Computed values

DFT-r2SCAN predicts that ScMo6S8 in R-3 has a mean Bader basin volume (Sc) of 11.9 Å³, a mean Bader basin volume (Mo) of 13.1 Å³ and a mean Bader basin volume (S) of 22.0 Å³.
r2SCAN+U gives Ca2MnO4 in I4/mmm, #139 a mean Bader basin volume (Ca) of 11.5 Å³, a mean Bader basin volume (Mn) of 6.2 Å³ and a mean Bader basin volume (O) of 12.8 Å³.
DFT-r2SCAN predicts that Ba2Pd5Sn4 in Fmmm, #69 has a mean Bader basin volume (Ba) of 28.3 Å³, a mean Bader basin volume (Pd) of 23.7 Å³ and a mean Bader basin volume (Sn) of 23.8 Å³.
DFT-r2SCAN predicts that ZnAl2S4 in I-4 has a mean Bader basin volume (Zn) of 13.2 Å³, a mean Bader basin volume (Al) of 5.2 Å³ and a mean Bader basin volume (S) of 30.6 Å³.
r2SCAN+rVV10 gives Y2Sb in I4/mmm, #139 a mean Bader basin volume (Y) of 20.6 Å³ and a mean Bader basin volume (Sb) of 42.4 Å³.
r2SCAN+U gives Mg14ZnFeO16 in P4/mmm a mean Bader basin volume (Mg) of 4.5 Å³, a mean Bader basin volume (Zn) of 8.5 Å³, a mean Bader basin volume (Fe) of 9.0 Å³ and a mean Bader basin volume (O) of 13.8 Å³.
DFT-r2SCAN predicts that Ca2YMg6 in P6/mmm, #191 has a mean Bader basin volume (Ca) of 17.6 Å³, a mean Bader basin volume (Y) of 23.8 Å³ and a mean Bader basin volume (Mg) of 29.7 Å³.
r2SCAN+U gives TlPu(CO3)2 in C2/c, #15 a mean Bader basin volume (Tl) of 29.1 Å³, a mean Bader basin volume (Pu) of 18.1 Å³, a mean Bader basin volume (C) of 3.1 Å³ and a mean Bader basin volume (O) of 15.2 Å³.
DFT-r2SCAN gives SrRuAs2 in P4/nmm, #129 a mean Bader basin volume (Sr) of 18.9 Å³, a mean Bader basin volume (Ru) of 18.0 Å³ and a mean Bader basin volume (As) of 26.2 Å³.
DFT-r2SCAN gives Pd6ZnAl in Cmmm, #65 a mean Bader basin volume (Pd) of 16.6 Å³, a mean Bader basin volume (Zn) of 10.9 Å³ and a mean Bader basin volume (Al) of 6.3 Å³.
DFT-r2SCAN gives Y2NiSn3 in Cm, #8 a mean Bader basin volume (Y) of 17.3 Å³, a mean Bader basin volume (Ni) of 18.5 Å³ and a mean Bader basin volume (Sn) of 28.7 Å³.
DFT-r2SCAN gives L21 DyAg2In a mean Bader basin volume (Dy) of 16.7 Å³, a mean Bader basin volume (Ag) of 22.1 Å³ and a mean Bader basin volume (In) of 22.2 Å³.